Calculated properties

compound  symmetry  case  functional  remark  result
In8Bi  I4/mmm  (301) surface  r2SCAN+rVV10  -  electron work function 3.8 eV
Ni3MnO4  #139  -  r2SCANh  -  formation enthalpy -1.6 eV/atom
BaIrSi  #129  -  GGA-PBEsol  -  formation enthalpy -0.8 eV/atom
V7Ru5Pd4  #99  -  r²SCAN  -  shear modulus 65 GPa; modulus of elasticity 177 GPa
BiHfS3Cl  #62  -  r2SCAN+rVV10  -  density 5.86 g/cm³; E_coh 4.57 eV/atom
PtCu3Be4  #229  (2 1 1) slab  r²SCAN  -  surface energy 2.0 J m⁻²
Sm2BeGa2O7  P-421m  (301) surface  r²SCAN  -  surface energy 1.4 J m⁻²
MoO3  P212121  -  r2SCAN+U  -  net magnetization 0.0 Bohr magnetons per atom
HfAs2  Pnma  (101) surface  r²SCAN  -  surface energy 1.1 J m⁻²
NaPd2PtGeSi  #44  -  r²SCAN  -  V/N 17 Å3/atom
ZrSn2  Cmcm  (111) surface  r²SCAN  -  electron work function 4.3 eV
Mg2Sb4SiI8  #156  (10-13) slab  r2SCAN+rVV10  may be polar  surface energy 0.3 J m⁻²
Hg3Ga2Sn6I14Br2Cl8  #2  -  r²SCAN  -  incompressibility 7 GPa
Ca2Fe2N3  #12  -  HSE  -  theoretical smallest valence-to-conduction band separation at the same k-point 1.59 eV
Sc2Ta2W3Re2  #164  (01-12) slab  r2SCAN+rVV10  -  electron work function 3.9 eV
Co2AlB2  #65  (1 1 1) slab  r²SCAN  -  electron work function 5.0 eV